the aqueous conversion of [TiOCl3(H2O)2]⁻ (distorted octahedral, singlet) to [TiOCl3(H2O)]⁻ (square pyramidal, singlet), balanced by liquid water
functional: PBE0-D3(BJ)/SMD//B3LYP-D4 with no outer waters
remark: not checked against measurements
standard Gibbs energy change at 25 °C: -7.6 kJ/mol

(101) face of alpha-cristobalite SiO₂ carrying 4.9 hydroxyls per square nanometre as single silanols, C atom (in C16H41N4Nb; bonded to 2 H, N and C; C-N 1.46 Å, C-C 1.53 Å; one of 5 alike) of reacted Nb(NtBu)(NEt2)3 (turned into C16H41N4Nb (with H2 from the slab, on O)), adsorbed at a surface density of 0.61 × 10¹⁴ per cm²
functional: PBEsol ΔSCF on r2SCAN+rVV10 geometries
remark: its lab check passed, but had no case like this; other products may be lower
core-level C 1s binding energy (from the vacuum level of the adsorbate-free surface, calibrated to one measured line): 291.53 eV

TaN in #187, randomly distributed substitutional Cl on N sites, 5.9 defects per 100 lattice sites, i.e. 12% of the N sublattice
functional: r2SCAN on PBEsol geometries
rough share of the projected density of states at the Fermi level (on Ta): 93 %
rough share of the projected density of states at the Fermi level (on N): 6 %
rough share of the projected density of states at the Fermi level (on Cl): 1 %

GaAs in F-43m, cleavage on the (110) plane, cut between atomic planes 2.00 Å apart, with Ga and As outermost on both sides
functional: DFT (r2SCAN)
rigid separation energy (at a rigid opening of 1.05 Å): 1.391 J/m²
rigid separation energy (at a rigid opening of 1.4 Å): 1.806 J/m²
rigid separation energy (at a rigid opening of 1.9 Å): 2.165 J/m²
rigid separation energy (at a rigid opening of 2.6 Å): 2.380 J/m²
rigid separation energy (at a rigid opening of 3.6 Å): 2.466 J/m²
rigid separation energy (rigidly separated, far apart): 2.496 J/m²

Mo in #229, randomly distributed H interstitials, 6.0 defects per 100 lattice sites
functional: r2SCAN on PBEsol geometries
density of states at the Fermi level: 0.54 states/(eV atom)

C54 TiSi2 in Fddd, (010) top surface, current in that plane and perpendicular to [100], single crystal with fully diffuse surfaces, with a the shortest axis and c the longest
functional: r2SCAN + a Boltzmann size-effect model
remark: not checked against measurements; its bulk resistivity comes from a calculation that missed its lab check
thin-film resistivity at 295 K (5 nm thick): 18.8 μΩ cm
thin-film resistivity at 295 K (10 nm thick): 15.5 μΩ cm
thin-film resistivity at 295 K (20 nm thick): 13.6 μΩ cm

Al/Zr-terminated L12 Zr3Al(100) with a flat, clean surface, primitive surface cell
functional: PBEsol + Boltzmann transport
remark: the same calculation in r2SCAN missed its lab check on pure metals
diffuseness 1 - p of electron scattering (share of drift momentum lost, 0 if specular): 0.183
added resistivity times thickness per surface of a thick film: 5.22 μΩ cm nm
diffuseness 1 - p of electron scattering (share of drift momentum lost, 0 if specular) (before relaxation): 0.214
added resistivity times thickness per surface of a thick film (if it were fully diffuse): 28.57 μΩ cm nm

amorphous hydrogenated silicon-rich nitride (SiN:H) with 13 atomic percent hydrogen (simulation cell Si₅₂N₅₆H₁₆), reaction Si-Si + H2O → Si-OH + H-Si of one molecule with one Si-Si bond, at one 2.37 Å bond picked for a low product, with the attacked Si bonded to 3 N and 1 Si, and the leaving Si to 3 N and 1 Si at angles of 98°, 98° and 117° to the bond
functional: transition-state theory on r2SCAN+rVV10
remark: not checked against measurements; the glass is a bond-switching model; no tunnelling or back reaction
log10 of the prefactor in s⁻¹ (including the zero-point term, 900 °C): 13.5